At the DD-r2SCAN + one-dimensional multiphonon theory with HSE06 coupling level, a Mo_i center in m-hafnium oxide (net spin moment: 0 μB for charge 0, 1 μB for charge -1, metastable defect configuration for charge 0) (remark: a lower electronic state was found; the carrier changes its orbital on the way; from an extrapolated curve; such values missed their lab check badly, and real capture can be far faster) shows a direct nonradiative multiphonon electron capture cross section at T = 300 K, initial charge state 0 of 1e-14 cm². At the r2SCAN + one-dimensional multiphonon theory with HSE06 coupling level, interstitial Fe in 4H-SiC (P63mc) (net spin 2 μB at charge 0 and 1 μB at charge -1) (remark: from an extrapolated curve; such values missed their lab check badly, and real capture can be far faster) shows a direct nonradiative multiphonon electron capture cross section at T = 300 K, initial charge state 0 of 3.7e-15 cm².